Computed values

- the reaction MoO2Cl2(g) + 3 HCOOH(g) → Mo(s) + 3 CO2(g) + 2 HCl(g) + 2 H2O(g): RPBE//rev-vdW-DF2 (remark: this method missed its lab check, putting depositions too far uphill) reaction energy (electronic) 0.39 eV, free energy of reaction, ΔG_r, at 200 °C and a partial pressure of 1 bar for each gas -1.53 eV, free energy of reaction, ΔG_r, at 300 °C and a partial pressure of 1 bar for each gas -1.89 eV, free energy of reaction, ΔG_r, at 400 °C and a partial pressure of 1 bar for each gas -2.25 eV